DFT results

[hybrid DFT (HSE06)] wurtzite zinc oxide, point defect As_O, charge 0, spin 1/2, about Cs symmetry, nucleus: Zn with 3 O at 1.95 to 1.97 Å and 1 As at 2.33 Å, 2.33 Å from the atom with the most spin (remark: the isotropic part lacks core polarization): ⁶⁷Zn principal hyperfine coupling constant (smallest in magnitude) = 4.58 MHz, intermediate-magnitude principal value of the ⁶⁷Zn hyperfine tensor = 5.43 MHz, ⁶⁷Zn HFC tensor eigenvalue of greatest magnitude = 17.9 MHz